Computed values

CuAlSe2 (space group R3m), (11-20) surface, 9.9 Å film; HSEsol (remark: doubtful: this k-mesh is coarse for a metal); VBM depth below vacuum 5.7 eV
IrCoNi2Al4 intermetallic (space group No. 107); DFT-r2SCAN; unit cell dimension a 4.003 Å; c-axis length 12.14 Å
double perovskite Sr2CoOsO6 (space group No. 87), point defect Co_{Os}^0, 40-atom simulation cell, with respect to the elemental phases; DFT-r2SCAN (remark: doubtful); E_form 0.8 eV
Y3ScAg2 intermetallic (space group No. 123), (101) surface plane, film 6.8 angstroms in thickness; mBEEF; E_vac − E_F 3.4 eV